Computed values

diamond cubic Si (Fd-3m), S on Si's site next to interstitial F, in its lowest form at each charge / DFT (r2SCAN) / lowest of the three principal elastic dipole components, charge +1, Fermi level pinned to the VBM (positive = lattice dilation): 0.2 eV / middle of the three eigenvalues of the elastic dipole P, charge state q = +1, Fermi level pinned at the VBM, P > 0 for expansion: 0.2 eV / maximum eigenvalue of the elastic dipole tensor Pij for q = +1 and EF = E_VBM (positive = expansive): 20.6 eV